Q: What does mTASK give for MgGa2GeN4 (Amm2)?
A: The onset energy of strong light absorption (abs. coeff. 10/μm) is 4.280 eV, the spectral reflectance at 589 nm is 14.67 %, the n(589 nm) is 2.238, the optical constant k at λ = 589 nm is 0.082, the n(193 nm) is 2.491 and the optical constant k at λ = 193 nm is 0.430.

Task: estimate the hybrid DFT (HSE06) result for Al2GeO5 (Pnnm).
Answer: onset energy of strong light absorption (abs. coeff. 10/μm) 7.152 eV, spectral reflectance at 589 nm 5.864 %, n(589 nm) 1.639, optical constant k at λ = 589 nm 0.000, n(193 nm) 1.863 and optical constant k at λ = 193 nm 0.044

Q: What does DFT (PBEsol) give for In2Mg4LiNaSe8 (Pm, no. 6)?
A: The onset energy of strong light absorption (abs. coeff. 10/μm) is 2.630 eV, the spectral reflectance at 589 nm is 21.37 %, the n(589 nm) is 2.703, the optical constant k at λ = 589 nm is 0.195, the n(193 nm) is 1.984 and the optical constant k at λ = 193 nm is 1.692.

Q: What does DFT (r2SCAN) give for CsRbLiSb (P21/m)?
A: The onset energy of strong light absorption (abs. coeff. 10/μm) is 2.081 eV, the spectral reflectance at 589 nm is 29.91 %, the n(589 nm) is 3.332, the optical constant k at λ = 589 nm is 0.501, the n(193 nm) is 0.965 and the optical constant k at λ = 193 nm is 0.881.

Q: What does evGW0@PBEsol give for SnGeSe2Te2 (P1)?
A: The onset energy of strong light absorption (abs. coeff. 10/μm) is 1.857 eV, the spectral reflectance at 589 nm is 40.87 %, the n(589 nm) is 4.292, the optical constant k at λ = 589 nm is 1.016, the n(193 nm) is 1.630 and the optical constant k at λ = 193 nm is 2.200.

Q: What does mBJ give for Mg4Ag2InGaS8 (Amm2)?
A: The onset energy of strong light absorption (abs. coeff. 10/μm) is 3.856 eV, the spectral reflectance at 589 nm is 13.25 %, the n(589 nm) is 2.145, the optical constant k at λ = 589 nm is 0.000, the n(193 nm) is 2.439 and the optical constant k at λ = 193 nm is 0.849.

Q: What does hybrid DFT (HSE06) give for Th2Tl2Au2SeS5 (Amm2)?
A: The onset energy of strong light absorption (abs. coeff. 10/μm) is 2.935 eV, the spectral reflectance at 589 nm is 27.59 %, the n(589 nm) is 3.213, the optical constant k at λ = 589 nm is 0.000, the n(193 nm) is 1.827 and the optical constant k at λ = 193 nm is 1.956.

Task: estimate the DFT (PBEsol) result for AgZnCsS2 (Cmme, no. 67).
Answer: onset energy of strong light absorption (abs. coeff. 10/μm) 2.987 eV, spectral reflectance at 589 nm 21.18 %, n(589 nm) 2.705, optical constant k at λ = 589 nm 0.004, n(193 nm) 1.792 and optical constant k at λ = 193 nm 1.630